Computed values

| Crystal | System | Theory | Remark | Result |
|---|---|---|---|---|
| (110) surface of molybdenum, initially bare, with 4.8 fluorine atoms added per square nanometer | recoil ejection of MoF2 from the surface, kick along the outward normal to the group MoF2 as a whole with ligands that it shared with its neighbours, which has 10 Mo-Mo and 4 F-Mo bonds to the surface and whose Mo lies 1.37 Å below the highest atom, 0.84 nm² cell at 0 K | RPBE on r²SCAN geometries | the same calculation in r2SCAN missed its lab check on differences between elements' cohesive energies | frozen-atom removal energy (to take neutral MoF2 far away with every atom frozen) 9.21 eV |
| I loss from TiI4* to give TiI3* and I* on the Al-terminated (110) facet of Al3Ti already carrying 17.1 Al adatoms per nm² | A = 1.4 nm² | optB88-vdW//rev-vdW-DF2 | the same calculation in rev-vdW-DF2 missed its lab check on clean surfaces' barriers; an adsorbed state may be short-lived; it may split as it lands; the saddle has no imaginary mode on a rigid slab | activation barrier from the adsorbed reactant 0.01 eV |